DFT results

1. Sn2Pb4Se5Te (space group P3m1, no. 156), substitutional Sb impurity at the Pb site (site 1 of 4), 1-in-12 replacement: r2SCAN a-axis lattice constant 4.339 Å, c-axis lattice parameter 21.88 Å, average nearest-neighbor distance at the 6-coordinate dopant site 3.092 Å, volume change per atom -0.347 %
2. V2NAs (11-20) (space group P63/mmc, no. 194), 7.6 Å slab: r2SCAN nearest-neighbor distance averaged over all atoms 2.087 Å, vertical distance between the film's topmost and bottommost nuclei 7.121 Å, shortest interatomic distance 1.906 Å
3. MgBaS2O8 (space group R-3, no. 148), substitutional vanadium impurity at the S site, 16.7% V substitution: PBEsol net spin magnetisation per cell 1 μB, largest atomic spin magnetic moment 0.186 μB
4. Rb2Li2SiO4 (space group P-1): HSE06 calculated E_gap 5.78 eV
5. Y3AsS2 (space group Immm), (100) surface, 7.9 Å film: HSEsol WF 2.87 eV
6. In6Ir4Ba (100) (space group I-42m, no. 121), 10.5 Å slab: MS-PBEl (remark: doubtful: it includes the strain energy of another functional's geometry) surface energy σ 1.29 J/m2
7. Zn4Rh2GeSi (11-20) (space group P-6m2, no. 187), 10.2 Å slab: HSE06 calculated E_gap 0.00 eV
8. NiPt2Fe (space group P4/mmm, no. 123), substitutional Ta impurity at the Pt site, 1-in-16 replacement: PBEsol a-axis lattice constant 3.815 Å, c-axis lattice parameter 3.631 Å, average nearest-neighbor distance at the 12-coordinate dopant site 2.650 Å, volume change per atom 0.115 %
9. Al5Ni4Ti (space group P4/mmm, no. 123): HSE06 density of states within about 0.4 eV of the Fermi energy 0.353 states/eV per atom
10. Tl2KRbCl4 (space group P2/m, no. 10), neutral Cl self-interstitial, 32-atom cell, μi = μi(pure element): SevenNet-0 (machine-learned potential) formation enthalpy -0.34 eV
11. lithium niobate-type TiMgO3, substitutional Te impurity at the Mg site, 1-in-8 replacement: r2SCAN energy of substitution 8.66 eV
12. HgPbSSe (space group P3m1, no. 156): PBEsol E_form -0.34 eV per atom
13. InAgFr2Cl6 (space group Fm-3m, no. 225), neutral In-site vacancy, 40-atom cell, μi = μi(pure element): r2SCAN formation enthalpy 5.55 eV
14. Pt2CuIn (space group I4/mmm): PBEsol average volume per atom 15.2 Å³ per atom
15. C40 WSi2, substitutional C impurity at the Si site, 1-in-18 replacement: r2SCAN energy of substitution 3.73 eV
16. Pt5Mo, (010)-cut slab, slab thickness of about 12 Å: r2SCAN WF 5.21 eV